a-SiO2 with an OH site density of 4.1 sites/nm², bis(ethylcyclopentadienyl)ruthenium adsorbed on a full inhibitor layer of hexamethyldisilazane (bound by SiMe3(NHSiMe3) + H* → SiC3H9* + SiC3H11N; 2.8 per nm²), at a gas pressure of 10 Pa, in a 1.45 nm² simulation cell by transition-state theory on HSE06-D3(BJ)//r2SCAN+rVV10 (remark: not checked against measurements; one patch of a glass that a learned potential made; the slab has a lower form; with estimated vibrations) => log10 of the equilibrium fractional coverage by the intact molecule at 250 °C, ignoring reactions -9.3